{"formula": "alpha-PbO", "sg": "P4/nmm", "case": "sheet, 3 layers", "xc": "rev-vdW-DF2", "electron affinity [eV]": 2.71}
{"formula": "ZrHf₂S₂Se₄", "sg": "Cm", "case": "two-dimensional (2D) nanosheet, 2 layers thick", "xc": "PBE+D3(BJ)", "electron affinity [eV]": 5.10}
{"formula": "SnSiO₄", "sg": "C222₁", "case": "(110) surface, film thickness 5.3 Å", "xc": "PBE", "electron affinity [eV]": 5.61}
{"formula": "GaAl4Sb5", "sg": "Imm2", "case": "(100) surface, 8.7 Å film", "xc": "r2SCAN", "electron affinity [eV]": 4.12}
{"formula": "CdGeO₃", "sg": "R-3c", "case": "(11-20) surface, film thickness 10.6 Å", "xc": "PBEsol", "remark": "doubtful: the cells may differ in a second way, such as a distortion that only some of them made, so their differences needn't come from the stated change", "electron affinity [eV]": 5.20}
{"formula": "CoF₃", "sg": "R-3c", "case": "(10-10) surface, film thickness 5.9 Å", "xc": "PBE", "remark": "not the ground state", "electron affinity [eV]": 7.60}
{"formula": "Ga₄TeSeS₂", "sg": "Cm", "case": "two-dimensional (2D) nanosheet, 1L", "xc": "HSE06@PBE", "remark": "doubtful", "electron affinity [eV]": 3.78}
{"formula": "In2SeS", "sg": "R3m", "case": "sheet, 4 layers", "xc": "HSE06@PBE", "remark": "doubtful", "electron affinity [eV]": 4.94}
{"formula": "α-GeTe", "sg": "R3m", "case": "(11-20) surface, 16.9 Å film", "xc": "HSE06@PBE", "electron affinity [eV]": 3.96, "experimental value": "GeTe (R3m): electron affinity = 4.2 eV (2e+20 carriers per cm³, from Al-Al2O3-GeTe junction, tunnelling)"}
{"formula": "AlBN₂", "sg": "P3m1", "case": "(11-20) surface, film thickness 10.0 Å", "xc": "HSEsol", "electron affinity [eV]": 2.07}
{"formula": "MgS", "sg": "P6₃mc", "case": "(10-10) surface, film thickness 3.5 Å", "xc": "PBE", "electron affinity [eV]": 3.58}
{"formula": "Si3GeSn2", "sg": "Imm2", "case": "(100) surface, 8.2 Å film, hydrogen-capped", "xc": "r2SCAN", "electron affinity [eV]": 3.53}